Computed values

ZnBe₂N₂ (I4/mmm, #139), temperature: 300 | r2SCAN | lattice thermal conductivity in its best direction at 300 K by the Boltzmann equation in r2SCAN: 69.66 W/(m K) | lattice thermal conductivity in r2SCAN at 300 K in the worst direction: 62.77 W/(m K) | ratio of the lattice thermal conductivity in r2SCAN at 300 K in the best direction to that in the worst: 1.1 | mean lattice thermal conductivity with one isotope of each element at 300 K by the Boltzmann equation in r2SCAN: 71.51 W/(m K) | mean width of the phonons, as a share of their frequency, at 300 K by the Boltzmann equation in r2SCAN: 0.7 % | share of the lattice thermal conductivity that is tunnelling between modes at 300 K by the Boltzmann equation in r2SCAN: 0.0 %